First-principles data

BaSnS2 in Pm by AM05 => formation energy -1.26 eV/atom